Calculated properties

germanium monosulfide, two-dimensional (2D) nanosheet by DFT (PBEsol) => electron affinity 3.31 eV
GeSb2Te4, sheet, +2% uniaxial strain along a shortest lattice vector, other dimensions held by PBEsol+SOC => electron affinity 4.59 eV
ScTeCl, two-dimensional (2D) nanosheet, uniaxially strained by +2% along a shortest lattice vector by r2SCAN meta-GGA => electron affinity 4.91 eV
tin dioxide, two-dimensional (2D) nanosheet, constrained to the PtO2 lattice by r2SCAN+rVV10 => electron affinity 5.19 eV
SnPtS4, sheet by DFT-LDA => electron affinity 5.09 eV
SnO, sheet, +1.5% biaxial strain in its plane by DFT (PBEsol) => electron affinity 2.62 eV
germanium selenide, two-dimensional (2D) nanosheet by DFT (PBEsol) => electron affinity 3.44 eV
ordered Bi2S1.5Te1.5, two-dimensional (2D) nanosheet by r2SCAN meta-GGA => electron affinity 4.94 eV